DFT results

Calculations on HfZrIn2 (P4/mmm) with DFT (r2SCAN) yield an interband ε2 (3 eV) of 16 and an interband ε2 (5 eV) of 12.